Computed values

We ran HSE06 on interstitial fluorine complexed with a germanium vacancy in alpha-germanium (at the measured lattice, charge -1, spin 1, about Cs symmetry, nucleus: Ge with 4 Ge at 2.45 to 2.53 Å, 4.39 Å from the atom with the most spin, mean of 2 alike) (remark: the ground state is unsure; probably depends on the cell's size) and found that its net spin on the atom (in its Voronoi cell) is 0.057 electrons, its net s spin on the atom (in its PAW sphere) is 0.009 electrons, its net p spin on the atom (in its PAW sphere) is 0.021 electrons and its net d spin on the atom (in its PAW sphere) is 0.001 electrons.
When the reaction HCOOH* → COOH* + H* on Rh(211) precovered with 9.4 CO per nm² (1.07 nm² cell) is calculated with optB88-vdW//rev-vdW-DF2 (remark: the same calculation in rev-vdW-DF2 missed its lab check on clean surfaces' barriers; the layer rearranges into a higher form than its reference, and a lower one may exist; the barrier may be too high, as the path starts above the reactants' lowest state), the reverse activation barrier from the separately adsorbed products is 0.75 eV.
We ran rev-vdW-DF2 on CF<sub>2</sub>O adsorbed on the Ir(100) surface (remark: this method missed its lab check on binding energies) and found that its harmonic free energy of adsorption at 10 Pa (200 °C) is 0.60 eV, its harmonic free energy of adsorption at 10 Pa (300 °C) is 0.86 eV and its harmonic free energy of adsorption at 10 Pa (400 °C) is 1.11 eV.
We ran HSE06 on Ti on Al's site next to interstitial H in wurtzite AlN (P63mc) (charge +1, spin 1/2, about Cs symmetry, nucleus: N with 1 H at 1.03 Å, 3 Al at 1.96 to 1.98 Å and 1 Ti at 2.14 Å, 2.14 Å from the atom with the most spin) (remark: this charge is never the stable one) and found that its isotropic ¹⁴N hyperfine coupling a is -2.87 MHz, its axial ¹⁴N hyperfine coupling b (A∥ = a + 2b) is 1.00 MHz, its quadrupole coupling eQVzz/h of ¹⁴N is 2.29 MHz, its field-gradient asymmetry η is 0.17, its net spin on the atom (in its Voronoi cell) is 0.030 electrons and its net s spin on the atom (in its PAW sphere) is -0.001 electrons.
We ran LAK ΔSCF on r2SCAN geometries on a Ga atom (neighbours O at 1.82, 1.83, 1.84 and 1.98 Å; nearest metal Ga at 3.11 Å; 2.52 Å from the defect) at interstitial H (charge +1; as a hydroxyl; nearest metals Zn at 2.4 Å, Ga at 2.5 Å, In at 2.6 Å, In at 2.8 Å and In at 2.9 Å) in amorphous indium gallium zinc oxide with an atomic ratio of In:Ga:Zn = 4:1:1 (remark: not checked against measurements; a learned potential made the glass; without the cell's charged background, about 0.2 eV higher per unit of positive charge) and found that its core-level Ga 2p binding-energy shift (relative to its element's mean in the defect-free film) is 0.62 eV.
We ran HSE06 on Sn on Hf's site next to interstitial Li in monoclinic HfO2 (P21/c) (charge 0, spin 1/2, about C1 symmetry, nucleus: O with 2 Hf at 2.03 to 2.13 Å, 1 Sn at 2.14 Å and 1 Li at 2.22 Å, 2.14 Å from the atom with the most spin) (remark: this charge is never the stable one) and found that its isotropic ¹⁷O hyperfine coupling a is -69.1 MHz, its axial ¹⁷O hyperfine coupling b (A∥ = a + 2b) is -10.3 MHz, its net spin on the atom (in its Voronoi cell) is 0.067 electrons, its net s spin on the atom (in its PAW sphere) is 0.008 electrons and its net p spin on the atom (in its PAW sphere) is 0.050 electrons.
When the recoil ejection of AlF from the surface of α-Al<sub>2</sub>O<sub>3</sub>(0001), clean to start with, with oxygen replaced by 2 fluorine atoms at 0.7 per nm² (outward normal recoil of the whole AlF group, 2 Al-O and 1 Al-F bonds to the surface, Al 1.63 Å below the highest atom, 1.37 nm² cell at 0 K) is calculated with HSE06 on r2SCAN geometries (remark: not checked against measurements), the frozen-atom removal energy (to take neutral AlF far away with every atom frozen) is 10.45 eV.
When an In atom (bonded to 5 O; 3.46 Å from the defect) at an O vacancy with one H 2.1 Å away (charge -1; as H on metal; the missing O was bonded to 3 In; the metals nearest to the vacant site are In at 1.6 Å, In at 1.8 Å, In at 2.1 Å, In at 3.6 Å and In at 3.8 Å) in amorphous In<sub>2</sub>O<sub>3</sub> is calculated with LAK on r2SCAN geometries (remark: such values missed their lab check, which had only other elements; a learned potential made the glass; it may ionize in a larger cell; metals trap two of the electrons, and in HSE06 such forms are almost never as stable as charge +1), the quadrupole coupling C_Q of ¹¹⁵In is 123 MHz.
We ran r2SCAN on silicon at the gallium position complexed with nitrogen at the arsenic position in zinc blende gallium arsenide (charge -1, Cs symmetry, local vibrational mode: the 5th highest of 5) (remark: may lie within the host's longitudinal optical band) and found that its share of the mode's kinetic energy (on the defect's Si) is 0.64, its share of the mode's kinetic energy (on an As 2.59 Å from the defect's Si, the higher in share of 2 such) is 0.05, its share of the mode's kinetic energy (on an As 2.59 Å from the defect's Si, the lower in share of 2 such) is 0.05, its share of the mode's kinetic energy (on a Ga 1.97 Å from the defect's N, the higher in share of 2 such) is 0.02, its share of the mode's kinetic energy (on a Ga 1.97 Å from the defect's N, the lower in share of 2 such) is 0.02 and its angle of the motion from a ⟨110⟩ direction (for the defect's Si) is 0 degrees.
When an In atom (bonded to 4 O; 3.94 Å from the defect) at an O vacancy holding one H (charge +1; as H on metal; the missing O was bonded to 1 In and 3 Zn; nearest metals Zn at 1.8 Å, Zn at 2.0 Å, In at 2.4 Å, Zn at 2.5 Å and Zn at 3.0 Å) in amorphous In-Zn-O with In:Zn = 1:3 is calculated with r2SCAN (remark: such values missed their lab check, which had only other elements; a learned potential made the glass), the quadrupole coupling C_Q of ¹¹⁵In is -184 MHz and the field-gradient asymmetry η is 0.79.
When an O atom (bonded to 2 Si at 1.62 to 1.64 Å with an angle of 132°; 3.1 Å from the defect's centre; 2.9 Å into the amorphous SiO2 from the interface) at an O vacancy (charge 0; 0.2 Å into the Si0.5Ge0.5 from the interface) in a stack of Si<sub>0.5</sub>Ge<sub>0.5</sub>(001)/SiO<sub>2</sub> heterostructure with the Si<sub>0.5</sub>Ge<sub>0.5</sub> epitaxially strained to Si is calculated with PBEsol ΔSCF on HSE06 geometries (remark: atoms' shifts narrowly missed their lab check; one small model of the interface; the alloy is an ordered stand-in), the core-level O 1s binding-energy shift (relative to the same atom without the defect) is 0.02 eV, the initial-state part of the O 1s shift (relative to the same atom without the defect) is 0.10 eV and the final-state (screening) part of the O 1s shift (relative to the same atom without the defect) is -0.08 eV.
When hafnium nitride (Fm-3m) (tensile axis ∥ [111], all other σ<sub>ij</sub> = 0) is calculated with r2SCAN (remark: this method missed its lab check; in r2SCAN an instability sets in before the peak), the ideal tensile strength (first peak of the true stress) is 100.1 GPa and the ratio of the ideal strength to the Young's modulus is 0.289.
We ran r2SCAN on Si on Ga's site next to a vacancy of Ga in wurtzite GaN (P63mc) (charge 0, C1 symmetry, local vibrational mode: the 7th highest of 7, in a phonon gap) (remark: its lab check passed, but had no case like this; the ground state's spin is unsure) and found that its isotope shift of the harmonic wavenumber (³⁰Si in place of ²⁸Si at the defect's Si) is -5.4 cm-1.
When the dissociation of adsorbed CH<sub>3</sub>CCH into adsorbed CH<sub>2</sub>CCH and H on the Co/Si-terminated CoSi<sub>2</sub>(110) surface is calculated with rev-vdW-DF2 (remark: this method missed its lab check), the activation barrier from the adsorbed reactant is 1.16 eV and the energy of the transition state relative to the gas-phase reactant is -1.36 eV.
When intact adsorbed HNMe2 on clean (-111)-oriented monoclinic ZrO<sub>2</sub> surface (adsorbed at a surface density of 0.75 × 10¹⁴ per cm²) is calculated with r2SCAN on r2SCAN+rVV10 geometries, the shift of the vacuum level by the adsorbate (relative to the adsorbate-free surface) is -0.61 eV.
We ran a collision-limit estimate on CCSD(T)//PBE0-D3(BJ) with Lindemann falloff on the gas-phase reaction CH2CCHNH2 → CH2CCH + NH2 (remark: not checked against measurements) and found that its log10 of an upper bound on the rate constant in s⁻¹ (300 °C, in 100 Pa of N2) is -11.0.
We ran DD-r2SCAN on interstitial hydrogen complexed with a vacant zinc site in zinc blende ZnSe (lowest-energy configuration for each charge state) (remark: not checked against measurements) and found that its lowest principal value of the elastic dipole (positive if it expands the crystal) (charge -1, Fermi level at the valence band top) is -3.9 eV, its middle principal value of the elastic dipole (positive if it expands the crystal) (charge -1, Fermi level at the valence band top) is -1.8 eV and its highest principal value of the elastic dipole (positive if it expands the crystal) (charge -1, Fermi level at the valence band top) is -1.8 eV.
When a Ga atom (bonded to 5 O; to 4 O without the defect; 2.50 Å from the defect) at an O vacancy (charge +2; the missing O was bonded to 2 In and 1 Ga; nearest metals In at 2.0 Å, Ga at 2.1 Å, Ga at 2.5 Å, In at 2.7 Å and Ga at 3.3 Å) in a-InGaZnO<sub>4</sub> obtained at a quenching rate of 3 K ps⁻¹ is calculated with LAK on r2SCAN geometries (remark: such values missed their lab check; a learned potential made the glass; the sign means little, as η is near 1), the quadrupole coupling C_Q of ⁷¹Ga is 17.7 MHz.
We ran LAK on r2SCAN geometries on an O atom (bonded to 3 In and 1 Zn; 3.35 Å from the defect) at interstitial H (charge +1; as a hydroxyl; nearest metals In at 2.3 Å, In at 2.5 Å, In at 2.6 Å, Zn at 2.7 Å and In at 2.8 Å) in amorphous In-Ga-Zn oxide (In:Ga:Zn = 3:2:1) (remark: such values missed their lab check; a learned potential made the glass; the sign means little, as η is near 1) and found that its quadrupole coupling C_Q of ¹⁷O is -2.15 MHz.
When gaseous imidazole is calculated with G0W0@ωB97X-D3(BJ)//ωB97X-D3(BJ) (remark: not checked against measurements), the binding energy of occupied level 9 (counted from the highest, with levels of like energy grouped) is 20.3 eV, the binding energy of occupied level 10 (counted from the highest, with levels of like energy grouped) is 23.9 eV, the binding energy of occupied level 11 (counted from the highest, with levels of like energy grouped) is 27.2 eV and the binding energy of occupied level 12 (counted from the highest, with levels of like energy grouped) is 31.1 eV.
When one impact of a neutral 25 eV Ne atom on chlorine-terminated Si<sub>0.5</sub>Ge<sub>0.5</sub> (100) in the 2×1 reconstruction with singly capped dimer atoms (vertical incidence, aimed 0.1 Å from the highest Si, line passing 0.64 Å from an Cl at z = +1.9 Å and 0.10 Å from an Si at z = 0 (z up from the top), slab 0 K, depth below the host's top atom, negative above) is calculated with r2SCAN molecular dynamics (remark: one trajectory, not a mean), the kinetic energy of the slab (at 29.4 fs) is 14.47 eV, the kinetic energy of the slab (at 38.6 fs) is 14.81 eV, the kinetic energy of the slab (at 64.1 fs) is 13.88 eV, the kinetic energy of the slab (at 87.1 fs) is 12.05 eV, the kinetic energy of the slab (at 99 fs) is 11.96 eV and the kinetic energy of the slab (at 122.6 fs) is 5.93 eV.
When defect complex of an oxygen vacancy and an added nitrogen atom near the a-Al<sub>2</sub>O<sub>3</sub>/a-InGaZnO<sub>4</sub> heterointerface (a-InGaZnO<sub>4</sub> side of interface 2, d = 6.6 Å) is calculated with HSE06 (remark: one site in one model; its depth differs with its charge; this method missed its lab check), the isotropic N-14 hyperfine coupling of the atom with the most spin (charge state +2) is 31.0 MHz.
We ran LAK on r2SCAN geometries on a Zn atom (bonded to 4 O; 3.65 Å from the defect) at interstitial H (charge -1; as H on metal; nearest metals Zn at 1.7 Å, Zn at 1.8 Å, Zn at 1.9 Å, Zn at 2.6 Å and Zn at 3.3 Å) in amorphous Ga-Zn-O with Ga:Zn = 1:2 (remark: such values missed their lab check; a learned potential made the glass; usually not the lowest form at this charge) and found that its quadrupole coupling C_Q of ⁶⁷Zn is 24.0 MHz.
When vanadium at the gallium position in monoclinic gallium oxide (octahedral Ga site, +2 charge state, free-carrier scattering neglected, defect concentration 1×10²⁰ cm⁻³) is calculated with HSE06 (partly with r2SCAN force constants) + T-matrix and Boltzmann transport (remark: the same calculation in r2SCAN missed its lab check on dopants that give free carriers; the change in the bonds probably reaches beyond the atoms calculated), the mean phonon-defect scattering rate from the mass change alone (1.5 THz) is 0.030 ns⁻¹, the mean phonon-defect scattering rate from the mass change alone (2 THz) is 0.11 ns⁻¹, the mean phonon-defect scattering rate from the mass change alone (3 THz) is 0.56 ns⁻¹, the mean phonon-defect scattering rate from the mass change alone (4 THz) is 4.5 ns⁻¹ and the mean phonon-defect scattering rate from the mass change alone (6 THz) is 9.5 ns⁻¹.